Compound & Case & Theory & Remark & Result \\
\hline
non-crystalline InGaZnO4 formed by cooling at 3 kelvin per picosecond & mean spectrum of 8 random O atoms, quenched sample no. 2, free of defects, convolved with a 1 eV broadening function, energies calibrated on the observed peak of ZnO & r2SCAN with half a core hole & such values missed their lab check; a learned potential made the glass & oxygen K-edge XAS onset (0.25 Mb cross-section threshold) 531.86 eV; centroid energy of the O K-edge absorption spectrum between 528 and 548 eV 538.64 eV; position of the 1st of 2 absorption peaks at the O K edge 535.5 eV; energy of the 2nd of 2 maxima in the oxygen K-edge X-ray absorption spectrum 538.6 eV \\
amorphous phase of In-Ga-Zn-O with 1:1:4 cation stoichiometry & O atom (neighbours Zn at 1.94 Å (which has 4 O), Zn at 1.97 Å (4 O), Zn at 2.13 Å (4 O), In at 2.13 Å (6 O)), quenched sample no. 1, free of defects, convolved with a 1 eV broadening function, energies calibrated on the observed peak of ZnO & r2SCAN with half a core hole & such values missed their lab check; a learned potential made the glass & oxygen K-edge XAS onset (0.25 Mb cross-section threshold) 531.69 eV; centroid energy of the O K-edge absorption spectrum between 528 and 548 eV 538.60 eV; position of the 1st of 4 absorption peaks at the O K edge 534.0 eV; energy of the 2nd of 4 maxima in the oxygen K-edge X-ray absorption spectrum 535.6 eV; energy of the 3rd of 4 absorption maxima at the oxygen K edge 537.4 eV; energy position of peak 4 of 4 in the O K-edge X-ray absorption near-edge structure 543.4 eV \\